DFT results

crystal  system  method  remark  result
shorted MIM capacitor with a wurtzite Al<sub>0.67</sub>Sc<sub>0.33</sub>N(0001) dielectric and Ni(111) electrodes  film of 8 cation planes, ordered alloy, rarer cation arranged in zigzag chains, cubic close-packed Ni strained in-plane to the film, abrupt interfaces and a single domain, interface the polarization is directed away from  r2SCAN+rVV10  not checked against measurements  distance from the film's outermost cations to the electrode's first plane 2.40 Å; buckling of the electrode's first plane 0.43 Å; Bader charge of the nearer half of the electrode 2.20 e/nm²; mean magnetic moment in the electrode's first plane 0.75 μB; mean Bader charge of the film's outermost N -1.94 e; greatest height of the film's N beyond its outermost cations 0.87 Å
hexagonal wurtzite Al<sub>0.86</sub>B<sub>0.14</sub>N(0001) slab between the Nb-terminated (111) surfaces of two NbN electrodes shorted together  8 cation planes thick, ordered alloy with zigzag chains of the rarer cation, rock-salt NbN strained to fit the film, single domain, at the interface that the polarization points toward  r2SCAN+rVV10  not checked against measurements; an electrode reconstructed; an interface reacted; the film reconstructed here  distance from the film's outermost cations to the electrode's first plane 2.63 Å; buckling of the electrode's first plane 0.40 Å; Bader charge of the nearer half of the electrode -1.17 e/nm²; mean Bader charge of the film's outermost N -2.32 e; greatest height of the film's N beyond its outermost cations 1.24 Å
MFM capacitor at V = 0 (film: Pca21 HfO<sub>2</sub> (111), both electrodes: Ru (0001))  6 cation planes thick, hcp Ru strained to fit the film, abrupt single-domain model, polarization counted from cubic fluorite, with 1/2 O removed and 1/2 N added for each outermost cation at its top interface, polarized away from the top interface, at the interface that the polarization points away from  r2SCAN+rVV10  not checked against measurements  distance from the film's outermost cations to the electrode's first plane 2.76 Å; buckling of the electrode's first plane 0.22 Å; Bader charge of the nearer half of the electrode 2.11 e/nm²; mean Bader charge of the film's outermost N -1.30 e; mean Bader charge of the film's outermost O -1.28 e; greatest height of the film's N beyond its outermost cations 1.44 Å
Pca2_1 HfO<sub>2</sub>(111) ferroelectric capacitor with Au(111) electrodes under short-circuit boundary conditions  6 cation planes thick, fcc Au strained to fit the film, abrupt single-domain model, polarization counted from cubic fluorite, at the interface that the polarization points toward  r2SCAN+rVV10  not checked against measurements; the electrode is strained by up to 7.7%; an electrode reconstructed  distance from the film's outermost cations to the electrode's first plane 3.31 Å; buckling of the electrode's first plane 1.45 Å; Bader charge of the nearer half of the electrode -1.15 e/nm²; mean Bader charge of the film's outermost O -1.30 e; greatest height of the film's O beyond its outermost cations 0.87 Å